Simulation summary

trigonal YLu (P-3m1), 4 + 4 superlattice
functional: r2SCAN
density of electronic states g(E) within roughly 0.4 eV on either side of the Fermi level: 1.558 states/eV per atom

cubic Be4CoAl (F-43m)
functional: PBEsol
remark: doubtful
mean clamped-ion dielectric constant: 26.52
polarization-averaged long-wavelength refractive index: 5.150

orthorhombic PtPdCo3 (Imm2)
functional: PBEsol
magnetic moment per atom: 1.2 μB/atom

tetragonal UPS (P4/nmm)
functional: LDA
remark: doubtful: it includes the strain energy of another functional's geometry
ΔEf: -1.2 eV per atom